Calculations on a Ga atom (bonded to 4 O; to 5 O without the defect; 2.20 Å from the defect) at an O vacancy holding one H (charge -1; as H on metal; the missing O was bonded to 1 In, 2 Ga and 1 Zn; nearest metals Ga at 1.8 Å, Ga at 2.2 Å, In at 2.5 Å, Ga at 3.0 Å and Zn at 3.2 Å) in amorphous In-Ga-Zn-O (In:Ga:Zn = 3:2:1) with LAK on r2SCAN geometries (remark: such values missed their lab check; a learned potential made the glass; it may ionize in a larger cell; metals trap two of the electrons, and in HSE06 such forms are almost never as stable as charge +1; includes a lasting rearrangement of the glass) yield a C_Q(⁷¹Ga) of 25.0 MHz.
Calculations on a single Ag atom adsorbed at the B step edge (triangular microfacet) of Al(111) with transition-state theory on RPBE with r2SCAN+rVV10's prefactor (remark: the same calculation in r2SCAN+rVV10 missed its lab check on barriers) yield a per-path rate constant for hopping along the foot of the step at 25 °C of 1.3e+06 s⁻¹, a per-path rate constant for hopping along the foot of the step at 100 °C of 2.3e+07 s⁻¹, a per-path rate constant for hopping along the foot of the step at 250 °C of 6.1e+08 s⁻¹ and a per-path rate constant for hopping along the foot of the step at 400 °C of 3.8e+09 s⁻¹.
Calculations on the reaction AlH(CH3)2* → AlH(CH3)* + CH3* on Al-terminated RuAl(100) precovered with 2.5 acac per nm² (1.61 nm² cell, acac: acetylacetonate) with harmonic transition-state theory on rev-vdW-DF2 (remark: this method missed its lab check on clean surfaces' barriers; the layer rearranges into a higher form than its reference, and a lower one may exist) yield a log10 kf(200 °C) in s⁻¹ of 0.8, a log10 kf(300 °C) in s⁻¹ of 2.9, a log10 kf(400 °C) in s⁻¹ of 4.4, a log10 of the backward rate constant in site⁻¹ s⁻¹ at 300 °C and unit coverages of -4.5 and a common logarithm of the reaction probability per surface collision from the gas phase at 300 °C, layer blocking not included of -3.4.
Calculations on a Cu-for-Ga substitution in cubic ordered Ga0.75Al0.25P in P-43m, #215 (alloy with ordered site occupancies) with HSE06 (remark: this method missed its lab check) yield an upper limit of the stable charge-state range of 0.00 e and a lowest stable charge state of -2 e.
With r²SCAN, we obtain for a Zn atom (bonded to 4 O; 3.83 Å from the defect) at interstitial H (charge -1; as H on metal; nearest metals In at 1.9 Å, In at 1.9 Å, Ga at 3.2 Å, Ga at 3.3 Å and Ga at 3.3 Å) in amorphous In-Ga-Zn oxide (In:Ga:Zn = 3:1:1) (remark: such values missed their lab check; a learned potential made the glass; usually not the lowest form at this charge) a C_Q(⁶⁷Zn) of 14.2 MHz and a quadrupolar asymmetry parameter ηQ of 0.52.
With binary-encounter-Bethe (BEB) theory on G0W0 levels//ωB97X-D3(BJ), we obtain for gaseous WCl5(NCO) (name: pentachloro(isocyanato)tungsten) (remark: not checked against measurements) a total ionization cross section at an incident electron energy of 12 eV of 0.379 Å², a total ionization cross section at an incident electron energy of 15 eV of 3.43 Å², a total ionization cross section at an incident electron energy of 20 eV of 9.66 Å², a total ionization cross section at an incident electron energy of 30 eV of 18.1 Å², a total ionization cross section at an incident electron energy of 50 eV of 24.9 Å² and a total ionization cross section at an incident electron energy of 70 eV of 26.3 Å².
Calculations on an Y-for-Si substitution in 4H-SiC (Si(k) site, total magnetization 1 μ_B (q = 0) and 0 μ_B (q = -1)) with DD-r2SCAN (remark: such values missed their lab check) yield a relaxation energy in charge state 0, from the equilibrium geometry of charge state -1 of 0.45 eV, an electron–phonon coupling strength (Huang–Rhys factor) in charge state 0, from the geometry of charge state -1 of 11, an effective phonon energy ħΩ in charge state 0, along the 0/-1 configuration coordinate of 36 meV, a relaxation energy in charge state -1, from the equilibrium geometry of charge state 0 of 0.49 eV, an electron–phonon coupling strength (Huang–Rhys factor) in charge state -1, from the geometry of charge state 0 of 12 and an effective phonon energy ħΩ in charge state -1, along the 0/-1 configuration coordinate of 37 meV.
With optB88-vdW//rev-vdW-DF2, we obtain for HCOOH* → COOH* + H* on Ru(0001) already carrying 5.9 × 10¹⁴ O adatoms/cm² (A = 1.02 nm²) (remark: the same calculation in rev-vdW-DF2 missed its lab check on clean surfaces' barriers; the barrier may be too high, as the path starts above the reactants' lowest state; any barrier to entering the layer is left out) a transition-state energy referenced to the vapour-phase reactant of -0.06 eV.
Calculations on a Ta-for-Zr substitution neighboring a Hf-for-Zr substitution in monoclinic ZrO2 in P21/c, #14 (charge 0, spin 1/2, about C1 symmetry, nucleus: O with 3 Zr at 2.17 to 2.25 Å and 1 Ta at 2.23 Å, 2.23 Å from the atom with the most spin) with r2SCAN on HSE06 geometries (remark: in a test radical the isotropic part was over 25% off the all-electron value) yield a ¹⁷O hyperfine coupling (Axx + Ayy + Azz)/3 of 0.27 MHz and a ¹⁷O dipolar hyperfine coupling T (A∥ = a_iso + 2T) of -1.52 MHz.
Calculations on a Zn atom (bonded to 4 O; 3.13 Å from the defect) at an O vacancy holding two H (charge +2; as one H on metal and a hydroxyl; the missing O was bonded to 1 Ga and 3 Zn; nearest metals Zn at 1.9 Å, Zn at 2.0 Å, Zn at 2.3 Å, Ga at 3.1 Å and Zn at 3.4 Å) in amorphous In-Ga-Zn-O (In:Ga:Zn = 2:1:3) with r²SCAN (remark: such values missed their lab check; a learned potential made the glass) yield a C_Q(⁶⁷Zn) of 15.2 MHz and a quadrupolar asymmetry parameter ηQ of 0.64.
Calculations on a polar tetragonal (P4mm) PbZr0.5Ti0.5O3(001) slab between the (001) faces of two short-circuited gold electrodes (17-cation-plane film ending in (Zr,Ti)O2, chemically ordered alloy, fcc Au lattice-matched to the film, atomically abrupt single-domain model) with TASK on r2SCAN+rVV10 geometries (remark: the same calculation in r2SCAN+rVV10 missed its lab check; sensitive to the k-mesh; includes any change in the interface's bonding) yield an n-type Schottky barrier for P away from the electrode relative to P toward it of 1.40 eV.
With r²SCAN, we obtain for cubic AlAs in F-43m, #216 (isotropic in-plane tensile strain, (111) orientation, out-of-plane lattice spacing optimized) a mean in-plane Cauchy stress at a biaxial strain of 12% of 12.8 GPa, a mean in-plane Cauchy stress at a biaxial strain of 14% of 13.6 GPa, a mean in-plane Cauchy stress at a biaxial strain of 16% of 14.1 GPa, a mean in-plane Cauchy stress at a biaxial strain of 18% of 14.5 GPa, a mean in-plane Cauchy stress at a biaxial strain of 20% of 14.6 GPa and a mean in-plane Cauchy stress at a biaxial strain of 22% of 14.6 GPa.
Calculations on a Sb adatom on Zr(0001) with transition-state theory on PBEsol (remark: the same calculation in r2SCAN+rVV10 missed its lab check on barriers; only a scale, as the barrier is under 3 kT) yield a hop frequency per pathway in the easiest direction at 400 °C of 1.9e+11 s⁻¹.
With HSE06, we obtain for a Co-for-Ti substitution in anatase TiO2 in I41/amd, #141 (spin-polarized, total moment 3 μB at charge state +2 and 2 μB at charge state +1, not the lowest-energy structure but a metastable one at charge state +2) (remark: the same atoms are lower as another defect; from an extrapolated curve; such barriers missed their lab check, and real ones can be far lower) a classical electron capture barrier at charge +2 from the configuration coordinate diagram of 1.17 eV and a nonradiative electron capture barrier in the Marcus approximation, charge state +2 before capture of 1.05 eV.
Calculations on an O atom (bonded to 2 Ga and 1 Zn; 2.02 Å from the defect) at an O vacancy holding two H (charge +2; as one H on metal and a hydroxyl; the missing O was bonded to 2 Ga and 1 Zn; nearest metals Ga at 1.9 Å, Ga at 1.9 Å, Ga at 3.5 Å, Zn at 3.8 Å and Ga at 3.8 Å) in amorphous GaZnO_x (Ga/Zn = 1/1) with LAK on r2SCAN geometries (remark: such values missed their lab check; a learned potential made the glass; includes a lasting rearrangement of the glass) yield a ¹⁷O QCC (C_Q) of 3.54 MHz.
Calculations on V_O in amorphous In-Al-O (In:Al = 2:1 at. ratio) (avg. over sites) with DD-PBE0 (remark: a learned potential made the glass; not checked against measurements; in r2SCAN it would probably ionise first at most sites; a larger cell would probably lower r2SCAN's barrier at most sites) yield a lowest single-hop barrier, charge 0, vacancy moving of 1.60 eV.
Calculations on an F atom (bonded to C) of intact adsorbed CHF3 on clean monoclinic HfO2(001) surface (surface coverage 0.95 nm⁻²) with HSE06 ΔSCF on r2SCAN+rVV10 geometries (remark: its lab check passed, but had no case like this; the surface is metastable, as it has a lower form; a bond of the surface opens) yield an EB(F 1s) (adsorbate-free surface E_vac = 0, calibrated to one experimental line) of 695.21 eV.
Calculations on an O atom (bonded to 3 In; 3.19 Å from the defect) at interstitial H (charge -1; as H on metal; nearest metals In at 1.9 Å, In at 2.0 Å, In at 2.9 Å, In at 3.1 Å and In at 3.3 Å) in amorphous In-Zn oxide (In:Zn = 5:1) with r²SCAN (remark: not checked against measurements; a learned potential made the glass; usually not the lowest form at this charge; includes a lasting rearrangement of the glass; without the cell's charged background, about 0.2 eV higher per unit of positive charge; with the core hole its sign may differ) yield an O 1s BE shift (initial state only) vs. mean O BE of the defect-free film of -0.39 eV and an initial-state O 1s core-level binding energy shift relative to the same atom in the defect-free structure of 0.10 eV.
Calculations on the gas-phase dissociation Mo(acac)3⁻ → Mo(acac)2 + acac⁻ (acac: acetylacetonato) with ωB97M-V//ωB97X-D3(BJ) (remark: not checked against measurements; spin-contaminated) yield a dissociation energy (T = 0 K) of 1.76 eV.
Calculations on non-polar orthorhombic (Pbcn) HfO2 with N on 1.56% of the anion sites and H on 1.56% of the anion sites (fully relaxed Hf32O62NH supercell) with r²SCAN (remark: not checked against measurements) yield an energy relative to the polar orthorhombic Pca2_1 phase of 34.2 meV per formula unit.
Calculations on a Hf atom (bonded to 1 N at 2.05 Å and 6 O at 2.05 to 2.51 Å; 0.3 Å into the amorphous SiO2 from the SiO2/HfO2 interface nearest the channel's lower face) in a stack of HfO2/nitrided SiO2 on Si(001) with r2SCAN ΔSCF on HSE06 geometries (remark: atoms' shifts narrowly missed their lab check; one small model of the interface; a final state kept from drawing electrons into an empty level; the frozen core made Hf's shifts 21% too large in test molecules; includes this model's interface dipole) yield a Hf 4f BE shift (reference: mean peak position inside the amorphous HfO2 film) of 0.33 eV.
Calculations on CH3CH2CH(ads) on Ti5Si3(0001) with Si/Ti termination with rev-vdW-DF2 (remark: this method missed its lab check; the program warned about an electronic state) yield a formation energy ΔEf with respect to gaseous CH4 and H2 of 0.90 eV.
With PBEsol, we obtain for the band of the symmetric C-H stretch of CH3 bonded to Hf (one mode per cell) at the reacting site after the step O-H* + HfCp2Me2 → O-Hf(C5H5)2Me* + CH4 on α-cristobalite SiO2(101) with 4.9 single silanols per nm² (1.6 nm² cell) (remark: not checked against measurements; the product may have lower forms; rough, from few k-points) an IR intensity per cell summed over both in-plane directions of 34 km/mol.
Calculations on the reaction NiCl2(py)* + 2 H* (on O) → Ni vacancy holding 2 H + NiCl2(py)(g) (py = pyridine) at a top Ni atom (originally bonded to 5 O) on bare NiO(100) (1.38 nm² cell) with r2SCAN+rVV10 (remark: not checked against measurements) yield an etch product desorption energy of 3.24 eV.